Calculated properties

Ge5Si3C2 [R3m] was studied in MACE-MPA-0 (machine-learned potential), where its bulk modulus equals 78 GPa.

Within MACE-MPA-0 (machine-learned potential), SnPb₂S₂Se [P3m1] is found to have a bulk modulus of 44 GPa.

Within GGA-PBE, In₅P₃AsSb [R3m] is found to have a bulk modulus of 51 GPa.

Within r²SCAN, molybdenum tetraboride [Immm] is found to have a bulk modulus of 287 GPa.

ordered GaSb₀.₇₅As₀.₂₅ [P4̄3m] was studied in GGA-PBEsol, where its bulk modulus equals 55 GPa.

cubic SrSnO3 [Pm-3m] was studied in MACE-MPA-0+D3(BJ) (machine-learned potential), where its bulk modulus equals 148 GPa.

Within PET-OMat-S (machine-learned potential), FeLa₂O₂S₂ [C2/m] is found to have a bulk modulus of 84 GPa.

Within PET-MAD-S 1.6 (machine-learned potential), ordered LaMg₁.₅Cd₂.₅ [Amm2] is found to have a bulk modulus of 51 GPa.

ordered Ta₀.₅Nb₀.₅C [C2/m] was studied in SevenNet-l3i5 (machine-learned potential), where its bulk modulus equals 311 GPa.

Within GGA-PBEsol, RbNa3Li4O4 [Pm] is found to have a bulk modulus of 32 GPa.

B1 gallium(III) arsenide was studied in GGA-PBEsol, where its bulk modulus equals 83 GPa. In experiments on GaAs (phase not stated), the bulk modulus is 75.5 GPa (298 K, cubic, from single-crystal elastic constants).

Sn₃Si₂GeO₁₂ [P2] was studied in MACE-MPA-0 (machine-learned potential), where its bulk modulus equals 32 GPa.

Pb₃SSeTe [P3m1] was studied in PET-OMAD-S (machine-learned potential), where its bulk modulus equals 48 GPa.

Within GGA-PBEsol, TaNbC [P3m1] is found to have a bulk modulus of 253 GPa.

Ca6N2SbAs [Fm-3m] was studied in GGA-PBE, where its bulk modulus equals 59 GPa.

Within optB88-vdW, ordered Sn₀.₅Ge₀.₂₅Si₀.₂₅ [R3̄m] is found to have a bulk modulus of 44 GPa.